DFT results

crystal & symmetry & case & functional & result \\
\hline
3C-SiC & F-43m & C on Si's site next to interstitial H, 3C polytype, charge 0, C3v symmetry & RPBE at r2SCAN's lattice & shortest H–C bond length at the defect 1.101 Å; average C–C bond length over 3 bonds to the defect C 1.572 Å \\
cubic diamond (carbon) & - & substitutional Sn impurity paired with a H interstitial defect, charge state +1, approximately C_3v symmetry & r2SCAN & H–C bond length at the defect 1.032 Å; total magnetic moment (spin contribution) 0 μ_B \\
polar orthorhombic hafnium(IV) oxide & Pca2$_{1}$ & C dopant on an O site paired with a H interstitial defect, defect charge +1, O site with CN = 3, C1 point symmetry & HSE06 at r2SCAN's lattice & H–C bond length at the defect 1.090 Å \\